We ran r²SCAN+U+rVV10 on RbSrTiCl$_6$ in Cc, No. 9 and found that its total magnetic moment per atom is 0.11 μ_B/atom.